Simulation summary

r2SCAN run on cubic zirconium tin carbide Zr3SnC [Pm-3m, cubic] finished: net magnetization = 0.00 μB per atom